{"compound": "Pd₂In", "space_group": "Pnma, #62", "method": "r2SCAN + Boltzmann transport", "remark": "this method missed its lab check", "electron mean free path in the a direction at 295 K, as the ρλ product over the electron-phonon resistivity [nm]": 9.50, "phonon-limited electron mean free path at 295 K along the b axis, calculated as ρλ divided by the phonon-limited resistivity [nm]": 11.2, "phonon-limited electron mean free path at 295 K along the c axis, calculated as ρλ divided by the phonon-limited resistivity [nm]": 13.8, "current-weighted electron mean free path along the a axis at 295 K [nm]": 11.3, "λe along b (current-weighted, T = 295 K) [nm]": 12.8, "c-axis electron mean free path at 295 K (current-weighted average) [nm]": 15.9}